We ran r²SCAN on the (10-11) face of SrNi3Ge2 (P6_3/mmc) (terminated by Ni over SrNi (out of SrNiGe) and Ge) and found that its electron work function is 3.23 eV.
When the (010) face of Cu7Ag (Pmmm) (terminated by Cu3Ag over 4 Cu) is calculated with r²SCAN, the electron work function is 4.45 eV.
When the (10-1) face of Y2Co (C2/m) (terminated by Y over Y and Co) is calculated with r²SCAN, the electron work function is 2.68 eV.
We ran r²SCAN on the (10-10) surface of TaMnGe (P-62m) (ending in half a plane of Mn over Ge) and found that its electron work function is 4.19 eV.
We ran r²SCAN on the (131) face of Hf6C5N (C2/m) (terminated by Hf6C5N over Hf6C5N) and found that its electron work function is 3.54 eV.
We ran r²SCAN on the (110) face of AuBe5-type ZrNi5 (F-43m) (terminated by 2 Ni over ZrNi3) and found that its electron work function is 4.24 eV.
When the (10-12) face of V5P3 (P6_3/mcm) (terminated by P over V) is calculated with r²SCAN, the electron work function is 4.42 eV.
We ran r²SCAN on the (101) face of K2NiF4-type Sr2FeO4 (terminated by O over Sr) and found that its electron work function is 4.44 eV.
We ran r²SCAN on the (20-1) surface of Sc8C2N3 (C2/m) (ending in Sc4C2N over Sc4N2) and found that its electron work function is 2.97 eV.
When the (010) surface of Ag3FeF8 (P1) (ending in F over F and Fe) is calculated with r²SCAN, the electron work function is 7.23 eV.
When the (101) surface of La2Al3Ge4 (Cmce) (ending in La over Ge) is calculated with r²SCAN, the electron work function is 3.72 eV.
We ran r²SCAN on the (101) face of Sc5Si2Te (I4/mcm) (terminated by Sc over Sc and Si) and found that its electron work function is 2.96 eV.
When the (110) surface of Sr2Pd2In (C2/c) (ending in half a plane of Sr over Pd) is calculated with r²SCAN, the electron work function is 2.26 eV.
When the (110) face of GaTi8N4 (I4/m) (terminated by Ti over N, Ti and Ti) is calculated with r²SCAN, the electron work function is 3.34 eV.
We ran r²SCAN on the (0001) surface of Hf3TaC4 (R-3m) (ending in half a plane of Hf over C, Hf, C and Hf) and found that its electron work function is 3.00 eV.
When the (10-10) surface of TmAuIn (P-62m) (ending in In over Au) is calculated with r²SCAN, the electron work function is 4.46 eV.
When the (100) face of TbNiAl2 (Cmcm) (terminated by TbNiAl2 over TbNiAl2) is calculated with r²SCAN, the electron work function is 4.17 eV.
When the (01-12) face of hexagonal Sb2Te (terminated by Sb over Sb and Te) is calculated with r2SCAN+rVV10, the electron work function is 4.45 eV.
When the (101) face of Ho6Co2Al (Immm) (terminated by Al over Co) is calculated with r²SCAN, the electron work function is 3.95 eV.
When the (011) face of HfZr2NiIr2Ga3 (Amm2) (terminated by a half layer of Ga over Ir and Zr) is calculated with r²SCAN, the electron work function is 4.31 eV.
We ran r²SCAN on the (10-11) surface of Nb2PtGa3 (P63/mmc) (ending in 2 Ga over Pt) and found that its electron work function is 4.85 eV.
When the (01-12) face of MgZr2 (R-3m) (terminated by Zr over Zr) is calculated with r²SCAN, the electron work function is 3.65 eV.
When the (111) face of Cr3RhN (Pm-3m) (terminated by a half layer of N over Cr3Rh) is calculated with r²SCAN, the electron work function is 4.88 eV.
We ran r²SCAN on the (001) face of Sc4GeS3 (I4/mmm) (terminated by Sc2S2 over Sc2GeS) and found that its electron work function is 2.67 eV.
When the (10-11) surface of Ho2Zn17 (R-3m) (ending in 2 Zn over Ho) is calculated with r²SCAN, the electron work function is 4.00 eV.
We ran r2SCAN+rVV10 on the (100) face of BaSr3Ir (P2_1) (terminated by Sr over Ba) and found that its electron work function is 2.42 eV.
When the (112) face of La2Ni4GaSb3 (P-4m2) (terminated by NiSb over La2Ni2GaSb) is calculated with r²SCAN, the electron work function is 3.88 eV.
We ran r2SCAN+rVV10 on the (10-1) face of Ca2ScHfBi4 (P2/m) (terminated by Bi over CaHf) and found that its electron work function is 4.54 eV.
We ran r²SCAN on the (001) face of L10 TiRh (terminated by Rh over Ti) and found that its electron work function is 4.46 eV.
We ran r²SCAN on the (10-10) face of BaV6O11 (P6_3/mmc) (terminated by BaVO2 (out of BaVO4) over O) and found that its electron work function is 3.27 eV.
We ran r²SCAN on the (101) surface of Ni2RhS4 (Imma) (ending in Ni over Ni and 3 S) and found that its electron work function is 4.42 eV.
We ran r²SCAN on the (110) face of Th3Tl5 (Cmcm) (terminated by Tl over 2 Th) and found that its electron work function is 3.51 eV.